## Si(110) with H termination away from the reaction site, reaction F* + H* → HF(g) (recombinative desorption) at two top atoms that face each other across a trough (Ge-F and Ge-H), 1.25 nm² cell
HSE06-D3(BJ)//r²SCAN+rVV10 results
remark: not checked against measurements
reaction energy (to the separated products): 1.99 eV
reaction energy (to the adsorbed products, before desorption): 1.81 eV
desorption energy of the gaseous product: 0.18 eV